Compound	System	Theory	Remark	Result
aqueous cleavage of the B-O bond of B(OH)2-OPO(OH)2 (a cluster model of borophosphosilicate glass) by H3PO4	associative attack at 1 molar etchant, with 3 more water molecules included explicitly	LC-ωPBE-D3(BJ)/SMD//B3LYP-D4	this method missed its lab check	complexation free energy at 25 °C (reactant complex minus separated reactants) -0.7 kJ mol⁻¹; ΔG‡(TS1) relative to separated reactants (B–O formation + 2 H transfers, 25 °C) 15.8 kJ mol⁻¹; Gibbs free energy at 25 °C of adduct intermediate Int1 referenced to the infinitely separated reactants -15.8 kJ mol⁻¹; ΔG(separated reactants → TS2) at 25 °C (H transfer) -15.6 kJ mol⁻¹; Gibbs energy ΔG of the 2nd intermediate (addition complex) relative to the infinitely separated reactants at 25 °C -14.2 kJ mol⁻¹; free energy of the third transition state (B-O bond breaking with hydrogen transfer) with respect to the isolated reactants at 25 °C 10.2 kJ mol⁻¹
the aqueous cleavage of the Ti-O bond of Ti(OH)2F-OTi(OH)3 (a cluster model of TiO2) by H2O2 (keeping its O-O bond)	3 further explicit waters, etchant at 1 mol/L, a path on which the metal first binds the new group	ωB97M-V/C-PCM//B3LYP-D4	this method missed its lab check; includes the metal's uptake of water; the metal may hold too few waters; forms with a further bridge, which can be much lower, were left out	complexation free energy at 25 °C (reactant complex minus separated reactants) -24.1 kJ mol⁻¹; first transition-state free energy with respect to infinitely separated reactants (titanium–oxygen bond formation and hydrogen transfer, 25 °C) -6.7 kJ mol⁻¹; G_rel of the 1st intermediate (intact bond, new metal-bound group other than H2O, T = 25 °C, referenced to separated reactants) -49.9 kJ mol⁻¹; ΔG(separated reactants → TS2) at 25 °C (H transfer) -45.3 kJ mol⁻¹; relative Gibbs energy ΔG of INT2 (bond uncleaved, incoming non-water group bound to the metal, 25 °C, separated reactants as zero) -62.6 kJ mol⁻¹; ΔG‡ for H transfer via TS3 measured from the separated reactants at 25 °C -1.3 kJ mol⁻¹
Ta-O bond breaking by H3PO4(aq) in Ta2O5 modeled as a TaO(OH)2-OTaO(OH)2 cluster	6 additional explicit water molecules, 1 M etchant, pathway in which the metal first binds the incoming group	ωB97M-V/C-PCM//B3LYP-D4	this method missed its lab check; includes the metal's uptake of water; the metal may hold too few waters; forms with a further bridge, which can be much lower, were left out	complexation free energy at 25 °C (reactant complex minus separated reactants) -163.4 kJ mol⁻¹; ΔG of TS1 for Ta-O bond formation at 25 °C with respect to the separate reactants -126.6 kJ mol⁻¹; G_rel of the 1st intermediate (intact bond, new metal-bound group other than H2O, T = 25 °C, referenced to separated reactants) -186.2 kJ mol⁻¹; relative Gibbs energy ΔG of INT2 (bond uncleaved, incoming non-water group bound to the metal, 25 °C, separated reactants as zero) -149.5 kJ mol⁻¹; IM3 free energy (ΔG) measured from the separate reactants at 25 °C with a new group other than water attached to the metal before bond cleavage -110.3 kJ mol⁻¹; Gibbs free energy of the fourth transition state (Ta-O bond cleavage) relative to the separated reactants at 25 °C -107.1 kJ mol⁻¹
silicon nitride wet-etch step in which two HF molecules cleave the Si-N bond of the model cluster Si(NH2)(OH)2-NHSiH3 in water	3 extra explicit H2O, [preassociated etchant] = 1 M, associative mechanism	ωB97M-V/SMD//B3LYP-D4	this method missed its lab check	complexation free energy at 25 °C (reactant complex minus separated reactants) -10.8 kJ mol⁻¹; first transition-state free energy with respect to infinitely separated reactants (silicon–fluorine bond formation and hydrogen transfer, 25 °C) 4.9 kJ mol⁻¹; Gibbs free energy at 25 °C of adduct intermediate Int1 referenced to the infinitely separated reactants -44.3 kJ mol⁻¹; Gibbs free energy of TS2 (2 H transfers) relative to the separated reactants at 25 °C -14.6 kJ mol⁻¹; Gibbs energy ΔG of the 2nd intermediate (addition complex) relative to the infinitely separated reactants at 25 °C -55.5 kJ mol⁻¹; ΔG of the product complex vs. separated reactants (25 °C) -96.0 kJ mol⁻¹
Si–N bond cleavage by aqueous OH⁻ in the silicon nitride cluster model Si(NH2)2(OH)-NHSiH3	associative attack at 1 molar etchant, with 4 more water molecules included explicitly	ωB97M-V/C-PCM//B3LYP-D4	this method missed its lab check	complexation free energy at 25 °C (reactant complex minus separated reactants) 3.7 kJ mol⁻¹; ΔG of TS1 for Si-O bond formation at 25 °C with respect to the separate reactants 59.6 kJ mol⁻¹; Gibbs free energy at 25 °C of adduct intermediate Int1 referenced to the infinitely separated reactants 23.0 kJ mol⁻¹; ΔG(separated reactants → TS2) at 25 °C (H transfer) 41.2 kJ mol⁻¹; Gibbs energy ΔG of the 2nd intermediate (addition complex) relative to the infinitely separated reactants at 25 °C 9.3 kJ mol⁻¹; relative Gibbs energy of intermediate 3 (adduct, 25 °C, separated reactants = 0) 53.4 kJ mol⁻¹
Si–Si bond scission in Si(SiH3)3-SiH3 (Si cluster model) by aqueous F⁻ in the presence of NH4⁺	reactants plus 3 explicit H2O, preformed etchant complex conc. 1 M, direct non-adduct route	ωB97M-V/C-PCM//B3LYP-D4	this method missed its lab check	complexation free energy at 25 °C (reactant complex minus separated reactants) 39.7 kJ mol⁻¹; relative free energy of the post-cleavage intermediate carrying a new group on its center (25 °C, sum of isolated reactants set to zero) 119.2 kJ mol⁻¹; ΔG(separated reactants → TS2) at 25 °C (H transfer) 133.4 kJ mol⁻¹; ΔG of the product complex vs. separated reactants (25 °C) 3.9 kJ mol⁻¹
reaction in which the F⁻ anion splits the Si–O bond of SiF3–OGa(OH)2(H2O) (a cluster model of gallium silicate) in water	associative attack at 1 molar etchant, with 3 more water molecules included explicitly	r²SCAN-D4/SMD//B3LYP-D4	this method missed its lab check; includes the metal's uptake of water; the metal may hold too few waters; forms with a further bridge, which can be much lower, were left out	complexation free energy at 25 °C (reactant complex minus separated reactants) -21.8 kJ mol⁻¹; ΔG of TS1 for Si-F bond formation at 25 °C with respect to the separate reactants -6.5 kJ mol⁻¹; Gibbs free energy at 25 °C of adduct intermediate Int1 referenced to the infinitely separated reactants -41.6 kJ mol⁻¹; ΔG(separated reactants → TS2) at 25 °C (H transfer) -36.6 kJ mol⁻¹; Gibbs energy ΔG of the 2nd intermediate (addition complex) relative to the infinitely separated reactants at 25 °C -38.6 kJ mol⁻¹; G(TS3, Si-O forming) − G(separated reactants) at 25 °C -18.5 kJ mol⁻¹
Si–Si bond cleavage in SiF3-Si(GeH3)3 (SiGe cluster model) by H2O in aqueous solution	associative pathway in pure water, 3 extra explicit H2O	ωB97M-V/SMD//B3LYP-D4	this method missed its lab check	complexation free energy at 25 °C (reactant complex minus separated reactants) 24.8 kJ mol⁻¹; first transition-state free energy with respect to infinitely separated reactants (silicon–oxygen bond formation and hydrogen transfer, 25 °C) 53.3 kJ mol⁻¹; Gibbs free energy at 25 °C of adduct intermediate Int1 referenced to the infinitely separated reactants 18.5 kJ mol⁻¹; G_rel of the second TS (Si–Si bond rupture, 25 °C, zero at the isolated reactants) 78.0 kJ mol⁻¹; free energy of intermediate 2, with the bond cleaved and a new group on the centre, relative to the isolated reactants at 25 °C 72.8 kJ mol⁻¹; ΔG of the product complex vs. separated reactants (25 °C) -78.8 kJ mol⁻¹
aqueous oxidation of the Si-H bond of Si(CH3)3-H (a cluster model of hydrogen-rich SiC or SiCO) by peracetic acid	single-step oxidation in 1 M etchant, 3 extra water molecules treated explicitly	ωB97M-V/C-PCM//B3LYP-D4	this method missed its lab check	complexation free energy at 25 °C (reactant complex minus separated reactants) 34.0 kJ mol⁻¹; ΔG of the product complex vs. separated reactants (25 °C) -420.8 kJ mol⁻¹
the aqueous cleavage of the Ge-N bond of GeF3-NH2 (a cluster model of the oxidised surface of a nitride of Ge) by HF2⁻	3 further explicit waters, etchant at 1 mol/L, associative path	ωB97M-V/SMD//B3LYP-D4	this method missed its lab check	complexation free energy at 25 °C (reactant complex minus separated reactants) 25.4 kJ mol⁻¹; Gibbs free energy at 25 °C of adduct intermediate Int1 referenced to the infinitely separated reactants -12.1 kJ mol⁻¹; Gibbs free energy of TS2 (2 H transfers) relative to the separated reactants at 25 °C -9.2 kJ mol⁻¹; Gibbs energy ΔG of the 2nd intermediate (addition complex) relative to the infinitely separated reactants at 25 °C -20.6 kJ mol⁻¹; Gibbs free energy change at 25 °C from the separated reactants to the third transition state (3 H transfers) -16.7 kJ mol⁻¹; relative Gibbs energy of intermediate 3 (adduct, 25 °C, separated reactants = 0) -47.9 kJ mol⁻¹
Ti–N bond cleavage in TiF3-NHTi(OH)3 (a cluster model of an oxidized titanium nitride surface) by HCl in aqueous solution	3 additional explicit water molecules, 1 M preassociated etchant, incoming ligand binds to the metal first	ωB97M-V/SMD//B3LYP-D4	this method missed its lab check; includes the metal's uptake of water; the metal may hold too few waters; forms with a further bridge, which can be much lower, were left out	complexation free energy at 25 °C (reactant complex minus separated reactants) -96.4 kJ mol⁻¹; ΔG of TS1 for Ti-Cl bond formation at 25 °C with respect to the separate reactants -67.1 kJ mol⁻¹; G(intermediate) − G(separated reactants) at 25 °C (bond intact, new non-aqua ligand on the metal) -96.2 kJ mol⁻¹; ΔG of TS2 vs. separated reactants (Ti–N cleavage, 25 °C) -58.4 kJ mol⁻¹; ΔG of the product complex vs. separated reactants (25 °C) -151.8 kJ mol⁻¹
H2O2/F⁻-mediated oxidation of the Ge-Ge bond of Ge(GeH3)3-GeH3 (cluster model for Ge) in water	extra explicit H2O: 3, etchant: 1 M and preassociated, oxidation: single-step	r²SCAN-D4/SMD//B3LYP-D4	this method missed its lab check	complexation free energy at 25 °C (reactant complex minus separated reactants) 23.4 kJ mol⁻¹; ΔGTS relative to separated reactants, 2 Ge-O bond formations, Ge-Ge scission, O-O scission and H transfer, 25 °C 121.8 kJ mol⁻¹; ΔG of the product complex vs. separated reactants (25 °C) -301.7 kJ mol⁻¹
the aqueous cleavage of the Si-N bond of SiF3-N(SiH3)2 (a cluster model of silicon nitride) by acetic acid	3 further explicit waters, etchant at 1 mol/L, associative path	LC-ωPBE-D3(BJ)/SMD//B3LYP-D4	this method missed its lab check	complexation free energy at 25 °C (reactant complex minus separated reactants) 29.5 kJ mol⁻¹; Gibbs free energy at 25 °C of adduct intermediate Int1 referenced to the infinitely separated reactants 10.9 kJ mol⁻¹; Gibbs energy ΔG of the 2nd intermediate (addition complex) relative to the infinitely separated reactants at 25 °C 10.4 kJ mol⁻¹; Gibbs free energy change at 25 °C from the separated reactants to the third transition state (2 H transfers) 40.4 kJ mol⁻¹; relative Gibbs energy of intermediate 3 (adduct, 25 °C, separated reactants = 0) 10.2 kJ mol⁻¹; Gibbs energy of the fourth transition state relative to the separated reactants (Si-O forms and 3 H transfers, 25 °C) 34.2 kJ/mol
aqueous Si-H bond oxidation of SiH3-H by H2O2 (with NH3)	3 more explicit waters, c(etchant) = 1 mol/L, etchant preassembled, oxidation in multiple steps	DLPNO-CCSD(T)/CBS//B3LYP-D4 plus ωB97M-V/SMD solvation	this method missed its lab check	complexation free energy at 25 °C (reactant complex minus separated reactants) 26.5 kJ mol⁻¹; ΔG of TS1 for Si-O bond formation at 25 °C with respect to the separate reactants 63.5 kJ mol⁻¹; Gibbs free energy of the intermediate (adduct) relative to the separated reactants at 25 °C 58.7 kJ mol⁻¹; Gibbs free energy of TS2 (H–O formation, Si–H and O–O cleavage, H transfer) relative to the separated reactants at 25 °C 105.8 kJ mol⁻¹; ΔG of the product complex vs. separated reactants (25 °C) -403.0 kJ mol⁻¹
aqueous cleavage of the Si-C bond of Si(OH)3-C6H5 (a cluster model of a low-k film, as made or after a plasma) by F⁻	associative attack at 1 molar etchant, with 3 more water molecules included explicitly	LC-ωPBE-D3(BJ)/SMD//B3LYP-D4	this method missed its lab check	complexation free energy at 25 °C (reactant complex minus separated reactants) 23.6 kJ mol⁻¹; ΔG of TS1 for Si-F bond formation at 25 °C with respect to the separate reactants 53.4 kJ mol⁻¹; Gibbs free energy of the intermediate (adduct) relative to the separated reactants at 25 °C 40.3 kJ mol⁻¹; G_rel of TS2 (Si–C scission + 2 H transfers, 25 °C, zero at isolated reactants) 150.2 kJ mol⁻¹; ΔG of the product complex vs. separated reactants (25 °C) -60.4 kJ mol⁻¹
the aqueous cleavage of the Ge-O bond of Ge(OH)3-OSiH3 (a cluster model of SiGe's oxide) by F⁻	4 further explicit waters, etchant at 1 mol/L, associative path	ωB97M-V/SMD//B3LYP-D4	this method missed its lab check	complexation free energy at 25 °C (reactant complex minus separated reactants) 9.2 kJ mol⁻¹; ΔG of TS1 for Ge-F bond formation at 25 °C with respect to the separate reactants 22.2 kJ mol⁻¹; Gibbs free energy of the intermediate (adduct) relative to the separated reactants at 25 °C -4.4 kJ mol⁻¹; ΔG of TS2 vs. separated reactants (Ge–O cleavage, 25 °C) 53.9 kJ mol⁻¹; ΔG of the product complex vs. separated reactants (25 °C) 6.9 kJ mol⁻¹
the aqueous oxidation of the Si-Si bond of SiH3-SiH3 (a cluster model of silicon) by H2O2	6 further explicit waters, etchant at 1 mol/L, multistep oxidation	ωB97M-V/C-PCM//B3LYP-D4	this method missed its lab check	complexation free energy at 25 °C (reactant complex minus separated reactants) 35.5 kJ mol⁻¹; ΔG‡(TS1) relative to separated reactants (Si–O formation + 2 H transfers, 25 °C) 109.6 kJ mol⁻¹; Gibbs free energy of the intermediate (adduct) relative to the separated reactants at 25 °C 98.8 kJ mol⁻¹; ΔG(TS2) vs. separated reactants (Si–O forming, Si–Si and O–O breaking, 2 H transfers, 25 °C) 137.8 kJ mol⁻¹; ΔG of the product complex vs. separated reactants (25 °C) -473.2 kJ mol⁻¹
aqueous cleavage of the Si-O bond of Si(CH=CH2)(CH3)2-OSiH3 (a cluster model of a silylated oxide or low-k film) by water	direct reaction in pure water with 3 more waters included explicitly, no intermediate adduct	LC-ωPBE-D3(BJ)/SMD//B3LYP-D4	this method missed its lab check	complexation free energy at 25 °C (reactant complex minus separated reactants) 20.9 kJ mol⁻¹; G(TS) − G(separated reactants) at 25 °C for forming Si-O, breaking Si-O and transferring 4 H 136.9 kJ mol⁻¹; ΔG of the product complex vs. separated reactants (25 °C) 30.6 kJ mol⁻¹
reaction of F⁻ with SiH3-SiH3 in water breaking the Si-Si bond (cluster model of Si)	no extra explicit H2O, [etchant] = 1 M, associative mechanism	DLPNO-CCSD(T)/CBS//B3LYP-D4 plus ωB97M-V/SMD solvation	this method missed its lab check; with so few waters the separated reactants lie too high, so the etchant seems too reactive	complexation free energy at 25 °C (reactant complex minus separated reactants) 13.0 kJ mol⁻¹; ΔG of TS1 for Si-F bond formation at 25 °C with respect to the separate reactants 19.3 kJ mol⁻¹; Gibbs free energy of the intermediate (adduct) relative to the separated reactants at 25 °C -24.3 kJ mol⁻¹; ΔG of the product complex vs. separated reactants (25 °C) 8.4 kJ mol⁻¹
the aqueous oxidation of the Si-H bond of Si(SiH3)3-H (a cluster model of silicon) by HO2⁻	6 further explicit waters, etchant at 1 mol/L, one-step oxidation	ωB97M-V/C-PCM//B3LYP-D4	this method missed its lab check	complexation free energy at 25 °C (reactant complex minus separated reactants) 28.7 kJ mol⁻¹; ΔG of the product complex vs. separated reactants (25 °C) -404.7 kJ mol⁻¹
HF-induced Si–O scission of Si(NHSiH3)(OSiH3)(OH)-OSiH3 (SiON cluster model) in water	associative attack at 1 molar etchant, with 3 more water molecules included explicitly	ωB97M-V/SMD//B3LYP-D4	this method missed its lab check	complexation free energy at 25 °C (reactant complex minus separated reactants) 20.2 kJ mol⁻¹
breaking of the Sc-O bond by aqueous F⁻ in scandium silicate modeled as the cluster Sc(OH)2(H2O)-OSi(OH)3	3 additional explicit water molecules, 1 M etchant, pathway in which the metal first binds the incoming group	r²SCAN-D4/SMD//B3LYP-D4	this method missed its lab check; includes the metal's uptake of water; the metal may hold too few waters; forms with a further bridge, which can be much lower, were left out	complexation free energy at 25 °C (reactant complex minus separated reactants) -50.0 kJ mol⁻¹; ΔG of TS1 for Sc-F bond formation at 25 °C with respect to the separate reactants -24.9 kJ mol⁻¹; G_rel of the 1st intermediate (intact bond, new metal-bound group other than H2O, T = 25 °C, referenced to separated reactants) -68.9 kJ mol⁻¹; Gibbs free energy of TS2 (2 H transfers) relative to the separated reactants at 25 °C -50.0 kJ mol⁻¹; relative Gibbs energy ΔG of INT2 (bond uncleaved, incoming non-water group bound to the metal, 25 °C, separated reactants as zero) -46.1 kJ mol⁻¹; free energy of the third transition state (Sc-O bond breaking) with respect to the isolated reactants at 25 °C -31.0 kJ mol⁻¹
Hf-O bond breaking by H2O in the water-solvated HfF3-OHf(OH)3 cluster model of HfO2	pure-water hydrolysis, 3 explicit water molecules added	ωB97M-V/C-PCM//B3LYP-D4	this method missed its lab check; includes the metal's uptake of water; the metal may hold too few waters; forms with a further bridge, which can be much lower, were left out	complexation free energy at 25 °C (reactant complex minus separated reactants) -188.4 kJ mol⁻¹; Gibbs energy of the activated complex for hafnium–oxygen bond rupture minus that of the isolated reactants at 25 °C -112.7 kJ mol⁻¹; ΔG of the product complex vs. separated reactants (25 °C) -138.8 kJ mol⁻¹
splitting of Si(CH3)(OH)2–OSiH3 (a cluster mimicking low-k organosilica) at the Si–O bond by HF2⁻ under aqueous conditions	etchant 1 mol dm⁻³, 1 additional explicit solvent water, associative mechanism	r²SCAN-D4/SMD//B3LYP-D4	this method missed its lab check; with so few waters the separated reactants lie too high, so the etchant seems too reactive	complexation free energy at 25 °C (reactant complex minus separated reactants) 1.1 kJ mol⁻¹; ΔG of TS1 for Si-F bond formation at 25 °C with respect to the separate reactants 49.8 kJ mol⁻¹; Gibbs free energy of the intermediate (adduct) relative to the separated reactants at 25 °C 38.6 kJ mol⁻¹; Gibbs energy of the Si–O cleavage/H-transfer transition state TS2 at 25 °C relative to the reactants at infinite separation 47.7 kJ mol⁻¹; ΔG of the product complex vs. separated reactants (25 °C) -2.1 kJ mol⁻¹